Calculated properties

r2SCAN-D4//ωB97X-D3(BJ) run on gas-phase DEA reaction HfCl2 + e⁻ → HfCl⁻ + Cl (remark: not checked against measurements) finished: Eth (thermochemical, 0 K) = 4.80 eV